Simulation summary

When vaterite-type YBO$_3$ (space group C2/c) is calculated with PBEsol, at the ground state's structure, the estimated depth of the Ce³⁺ 5d level below the conduction band edge is 0.96 eV.